Computed values

cubic BaO(100) on a tetragonal Na2HgO2(001) substrate by r²SCAN+rVV10 -> work of separation 0.365 J/m², shortest distance across the interface 2.41 angstrom, dipole-induced potential shift at the interface 0.423 eV
tetragonal LaOBr(001)/tetragonal PbBrF(001) heterostructure by r²SCAN+rVV10 with HSE06 band edges -> VBO (LaOBr − PbBrF) -0.0454 eV, CBO (LaOBr − PbBrF) 1.72 eV
cubic SiGe(110) on a cubic Ge(110) substrate by r²SCAN+rVV10 -> work of separation 2.87 J/m², shortest distance across the interface 2.40 angstrom, dipole-induced potential shift at the interface 0.0213 eV
cubic Fe4N(110) on a tetragonal CuGaS2(110) substrate by r²SCAN+rVV10 -> shortest distance across the interface 2.27 angstrom, dipole-induced potential shift at the interface -1.13 eV
P42/mnm TiO2(110) on R-3c TeO3(12-32) by r²SCAN+rVV10 -> work of separation 0.460 J/m², shortest distance across the interface 1.86 angstrom, dipole-induced potential shift at the interface -1.75 eV
LaMg2Si2 (P4/mmm) by DFT (r2SCAN) -> density 3.73 g/cc, energy relative to competing phases -26 meV per atom, cohesive energy per atom 3.86 eV/atom, density of states at the Fermi level 0.30 per eV per atom
orthorhombic ZnSiN2(010)/orthorhombic Zn2PN3(100) heterostructure by r²SCAN+rVV10 with HSE06 band edges -> VBO (ZnSiN2 − Zn2PN3) 0.139 eV, CBO (ZnSiN2 − Zn2PN3) 0.807 eV
F-43m InP(110) on Cmc21 BaZnF4(010), fit 2 by r²SCAN+rVV10 -> work of separation 0.301 J/m², shortest distance across the interface 2.26 angstrom, dipole-induced potential shift at the interface 0.786 eV
Ti6SnN3 (Cmcm) by DFT (r2SCAN) -> largest atomic magnetic moment 0.54 Bohr magnetons, μ_0M_s 0.00 T, abs(P(E_F)) 0.00 %, energy gain of the FM state over the most stable alternative spin configuration -20 meV per magnetic atom
cubic CoAl(110)/cubic ZnS(110) Schottky contact by r²SCAN+rVV10 with HSE06 band edges (remark: this method failed a lab check: a barrier's change between two metals on one substrate) -> E_c − E_F at the interface 0.410 eV, E_F − E_v at the interface 2.99 eV
P63mc AlN(10-10) on P-3m1 Rb2PtC2(11-20), fit 2 by r²SCAN+rVV10 with HSE06 band edges -> VBO (AlN − Rb2PtC2) -2.04 eV, CBO (AlN − Rb2PtC2) 2.11 eV
Ti9Re7Ni2 (P-31m) by DFT (r2SCAN) -> E_form -0.4 eV/atom
P42/mnm TiO2(110) on I4/mmm Ba2ZrO4(110), fit 2 by r²SCAN+rVV10 -> work of separation 1.60 J/m², shortest distance across the interface 1.80 angstrom, dipole-induced potential shift at the interface 1.67 eV
orthorhombic V2B3(010) on a tetragonal GeO2(110) substrate by r²SCAN+rVV10 (remark: this method failed a lab check: work of separation) -> work of separation 2.43 J/m²
NH4NaLi2Lu3Be2F17 (R3), start: HSE06 by G₀W₀@HSE06 -> smallest direct quasiparticle gap from G0W0 on top of HSE06 11.82 eV, G0W0 offset of the lowest direct gap above the band gap (HSE06 starting point) 0.13 eV
Ni3Sn-type Ti3In by DFT (r2SCAN) -> calculated VBM–CBM gap 0.0 eV
Fm-3m LiF(100) on P4/nmm BaZrN2(001), fit 2 by r²SCAN+rVV10 with HSE06 band edges -> VBO (LiF − BaZrN2) -5.60 eV, CBO (LiF − BaZrN2) 4.26 eV
cubic SiGe(110) on an orthorhombic Bi2SiO5(110) substrate by r²SCAN+rVV10 -> work of separation 2.05 J/m², shortest distance across the interface 1.65 angstrom, dipole-induced potential shift at the interface 1.77 eV
hexagonal LaGa2(0001)/cubic LiCl(100) Schottky contact by r²SCAN+rVV10 with HSE06 band edges (remark: this method failed a lab check: a barrier's change between two metals on one substrate) -> E_c − E_F at the interface 1.49 eV, E_F − E_v at the interface 6.40 eV
Nb7S8 (P-6m2) by DFT (r2SCAN) -> E_form -1.1 eV/atom
orthorhombic NiSi(111) on a tetragonal GeO2(100) substrate by r²SCAN+rVV10 (remark: this method failed a lab check: work of separation) -> work of separation 1.42 J/m²
P21/c HfO2(111) on P63/mmc LaSeF(10-10) by r²SCAN+rVV10 with HSE06 band edges -> VBO (HfO2 − LaSeF) -2.29 eV, CBO (HfO2 − LaSeF) 0.927 eV
trigonal TiTe2(0001) on an orthorhombic CuSe2(010) substrate by r²SCAN+rVV10 -> work of separation 0.302 J/m², shortest distance across the interface 3.38 angstrom, work function of TiTe2 minus that of CuSe2 -0.210 eV
VN(110) covered by Pt(001) by r²SCAN+rVV10 -> work of separation 3.38 J/m², work of adhesion W_ad (at most 2γ_metal) 3.38 J/m², angle of contact 69.4 degrees, interfacial distance 1.98 angstrom
Fm-3m LiI(110) on I-42d CdGeAs2(101) by r²SCAN+rVV10 -> work of separation 0.366 J/m², shortest distance across the interface 2.71 angstrom, dipole-induced potential shift at the interface 0.00602 eV
hexagonal ZrB2(11-20) on a tetragonal Dy2O2Te(101) substrate by r²SCAN+rVV10 -> shortest distance across the interface 2.20 angstrom, dipole-induced potential shift at the interface 2.07 eV
Fm-3m NaCl(100) on C2/c CaGa4O7(110) by r²SCAN+rVV10 with HSE06 band edges -> VBO (NaCl − CaGa4O7) -0.770 eV, CBO (NaCl − CaGa4O7) 1.43 eV
CdSe/ZnTe on Zn0.125Cd0.875Se(001) by HSE06 with spin–orbit coupling -> CBO (ZnTe − CdSe) 1.41 eV, VBO (CdSe − ZnTe) -0.785 eV, calculated band gap of CdSe 1.37 eV, calculated band gap of ZnTe 1.99 eV; vs experiment: the interface of ZnTe with CdSe: conduction band offset = 1.35 eV (ZnTe's edge is the higher, film), valence band offset = 0.64 eV (in size)
trigonal ZrSe2(0001)/monoclinic BiO2(111) heterostructure by r²SCAN+rVV10 with HSE06 band edges -> VBO (ZrSe2 − BiO2) 1.60 eV, CBO (ZrSe2 − BiO2) 0.132 eV
Zr6CuSn2 (I4/mcm) by r²SCAN+rVV10 -> total magnetic moment per atom 0.0 μB per atom
cubic LuS(100)/orthorhombic AlGaN2(100) [wurtzite (11-20)] Schottky contact by r²SCAN+rVV10 with HSE06 band edges (remark: this method failed a lab check: a barrier's change between two metals on one substrate) -> E_c − E_F at the interface 0.533 eV, E_F − E_v at the interface 3.86 eV
orthorhombic CaSnO3(100) on a SiC(110) (F-43m) substrate by r²SCAN+rVV10 -> work of separation 3.60 J/m², shortest distance across the interface 1.66 angstrom, dipole-induced potential shift at the interface -0.796 eV